DFT results

compound  symmetry  case  functional  remark  result
the reaction 1/2 [ScBr3]2(g) + 4 SiHCl3(g) → ScSi(s) + 3 SiBrCl3(g) + 1/2 H2(g) + 3 HCl(g)  -  -  r2SCAN+rVV10//rev-vdW-DF2  this method missed its lab check, putting depositions too far uphill  ZPE-uncorrected reaction energy (electronic energies only) 4.04 eV; Gibbs reaction energy at 200 °C, all gases at 1 bar each 2.94 eV; Gibbs reaction energy at 300 °C, all gases at 1 bar each 2.72 eV; Gibbs reaction energy at 400 °C, all gases at 1 bar each 2.51 eV
Al₃Os₂  I4/mmm  isolated 1.42 nm thick (001) slab, 10-atomic-layer slab, both surfaces Al-terminated, unrelaxed spacing of 1.26 Å to the subsurface Os layer, T = 300 K, transport along [010]  r²SCAN  not checked against measurements  G_ball/W (ΔEF = -0.2 eV) 11.3 G₀/nm; G_ball/W (ΔEF = -0.1 eV) 10.2 G₀/nm; G_ball/W (ΔEF = +0.1 eV) 8.49 G₀/nm; G_ball/W (ΔEF = +0.2 eV) 8.04 G₀/nm
the reaction CH3OH* → CH2OH* + H* on Ru(10-15) precovered with 1.2 dmpd per nm²  -  1.69 nm² cell, dmpd: 2,4-dimethylpentadienyl  r2SCAN+rVV10//rev-vdW-DF2  not checked against measurements  ΔE_rxn (species adsorbed separately) -0.36 eV
bare Al(111) surface  -  reaction Cu(acac)2 → Cu(acac)* + acac* (dissociative adsorption), 1.10 nm² surface cell  r2SCAN+rVV10  crowded by its periodic images; the saddle covers only a later part of the step  R(Cu-O) in the transition-state geometry, shorter of the two bonds broken 2.05 Å; TS bond length of the longer of the two Cu–O bonds that are cleaved 2.82 Å; lower bound on the imaginary frequency of the transition state 100 cm^-1
atomic H adsorbed on Al-terminated γ-TiAl(110) precovered with 15.3 Al per nm²  -  1.37 nm² cell  rev-vdW-DF2  this method missed its lab check on clean surfaces  E_f [reference species: H₂(g)] -0.36 eV; E_ads − E_ads(clean surface), positive if weaker 0.21 eV
outward migration of H at the FM Co(0001) surface  -  weakest-bound of 7 H adatoms per supercell (14.7 atoms/nm²), from its preferred site 2.15 to 4.3 Å below the surface to its preferred subsurface site in the top 2.15 Å, others still adsorbed  r2SCAN+rVV10 on rescaled rev-vdW-DF2 geometries  not checked against measurements  overall activation energy (no ZPE) 0.73 eV
hexagonal lanthanum oxide  P3̄m1  substitutional silicon on the lanthanum site next to interstitial oxygen, charge +2, spin 1/2, about Cs symmetry, nucleus: O with 4 La at 2.34 to 2.41 Å and 1 O at 2.58 Å, 2.58 Å from the atom with the most spin  PBEsol on HSE06 geometries  -  ¹⁷O hyperfine coupling (Axx + Ayy + Azz)/3 -4.96 MHz; anisotropic ¹⁷O hyperfine coupling constant b (A∥ = a + 2b) -8.71 MHz; ¹⁷O NQCC 0.43 MHz; spin density integrated over the atom's Voronoi cell 0.056 electrons
aqueous-phase [VF₂(OH)₂(H₂O)₂]−  -  distorted octahedral, spin multiplicity 3  ωB97M-V/SMD//B3LYP-D4 with no outer waters  -  IAO partial charge of V 1.45 e; average intrinsic atomic orbital (IAO) charge per F ligand -0.73 e; average IAO charge per hydroxide ligand -0.60 e; IAO charge per coordinated H2O (avg.) 0.11 e; IAO partial charge of the most positively charged hydrogen atom 0.428 e; V spin population 1.95
alpha-alumina  -  substitutional hafnium on the aluminum site next to interstitial oxygen, lowest-energy configuration for each charge state  HSE06  the supercell may bias an open shell's anisotropy; not checked against measurements  thermodynamic transition level ε(+2/+1) relative to the valence band maximum at a hydrostatic volumetric strain of -1.5% 0.536 eV; thermodynamic transition level ε(+2/+1) relative to the valence band maximum at a hydrostatic volumetric strain of +1.5% 0.572 eV; CTL (+2/+1) referenced to the valence band edge, -2% in-plane biaxial strain on (001) 0.428 eV; CTL (+2/+1) referenced to the valence band edge, +2% in-plane biaxial strain on (001) 0.475 eV; (+2/+1) charge transition level above the VBM at -1% strain under uniaxial stress along [100], most favorable defect orientation 0.437 eV; (+2/+1) charge transition level above the VBM at +1% strain under uniaxial stress along [100], most favorable defect orientation 0.436 eV
Mo₂C (dimolybdenum carbide)  Pbcn  ζ-Fe₂N-type (a < c < b), shear on the (100) plane in the [001] direction, all other stress components relaxed  RPBE  the same calculation in r2SCAN missed its lab check  ideal shear strength τ_max (first peak of true stress vs. strain) 20.2 GPa
reaction Mo((CH3)3CN)2(N(CH3)2)2(g) + 12 HCOOH(g) → Mo(s) + 2 CH3C(CH2)CH3(g) + 8 CO2(g) + 8 CO(g) + 13 H2(g) + 4 NH3(g)  -  -  ωB97M(2) with measured sublimation enthalpies  the same calculation in ωB97M-V missed its lab check  enthalpy of reaction at 298 K 4.40 eV
fluorinated monoclinic ZrO2(001), with 7.5 bridging F per nm²  -  recoil ejection of ZrF from the surface, kick along the outward normal to the group ZrF as a whole with ligands that it shared with its neighbours, which has 4 Zr-O, 1 Zr-F and 1 F-Zr bonds to the surface and whose Zr lies 1.14 Å below the highest atom, 1.07 nm² cell at 0 K, one trajectory after a recoil of 12.28 eV  r2SCAN molecular dynamics  may be off, as the trajectory didn't conserve energy well  angle of departure from the surface normal as the recoiling ZrF₂O comes clear 25 degrees; E_trans,∥(ZrF₂O) on clearing the surface 0.15 eV; KE_rot + KE_vib of ZrF₂O as it clears the surface 0.94 eV; kinetic energy in the slab upon escape of the ZrF₂O species 1.65 eV; Δr_max of the slab atoms as the ejected ZrF₂O comes clear 0.79 Å